DFT results

compound & case & theory & remark & (0001) facet area fraction [%] & (10-10) facet area fraction [%] & (01-11) facet area fraction [%] & (10-11) facet area fraction [%] & (11-20) facet area fraction [%] \\
\hline
the Wulff shape of hexagonal (P-3m1) La2O3 & with water at a chemical potential of -1.0 eV from a free molecule's energy at 0 K, built from the faces (0001), (01-11), (10-10), (10-11), (11-20) & r2SCAN+rVV10 & not checked against measurements & 1 & 26 & 39 & 34 & 0.0 \\